[AM05] Ti3Cu2Al4 (C2/m) (remark: doubtful: it includes the strain energy of another functional's geometry): formation energy = -0.3 eV per atom
[mBEEF] AgP3O8 (C2/m) (remark: doubtful: it includes the strain energy of another functional's geometry): formation energy = -2.0 eV per atom
[PBEsol+D3(BJ)] NaCd4P3 (R-3m) (remark: doubtful: it includes the strain energy of another functional's geometry): formation energy = -0.1 eV per atom
[MACE-MPA-0 (machine-learned potential)] Sr2GdO4 (Pbam): formation energy = -2.9 eV per atom